Simulation summary

triclinic RuHg3Mg8S12(11-1) slab in P1, triclinic by r2SCAN → surface energy per unit area 0.5 J/m2
rhombohedral SrGa2O7B2(0001) slab in R-3c, rhombohedral by r2SCAN → surface energy per unit area 0.9 J/m2
TlCu2O2 in Imma, (211) surface by r2SCAN (remark: may be polar) → surface energy per unit area 0.6 J/m2
double perovskite RuNiY2O6(111) slab by r2SCAN → surface energy per unit area 1.5 J/m2